RbBaCu2F8 [I-4, no. 82] by hybrid DFT (HSE06) => calculated least direct gap 1.23 eV
Ac2Br5 [P21/m] by r2SCAN+rVV10 => electrons per atom (filled shells, Ac 6d) 1.6, electrons per atom (filled shells, Ac 5f) 0.4, band centre from the valence band top (filled shells, Ac 5f) -4.51 eV, electrons per atom (filled shells, Br 4p) 5.3, band centre from the valence band top (filled shells, Br 4p) -4.71 eV
La3ONSe2 [C2/m, no. 12] by DFT (r2SCAN) => hole mass (at 8° from [10−1]) 1.6 m_e, hole mass (along b) 1.7 m_e, hole mass (at 23° from the normal to the ab plane) 6.2 m_e
Na4IrSbO6 [C2, no. 5] by DFT (r2SCAN) => mean Bader basin volume (Na) 7.6 Å³, mean Bader basin volume (Ir) 14.5 Å³, mean Bader basin volume (Sb) 9.6 Å³, mean Bader basin volume (O) 13.8 Å³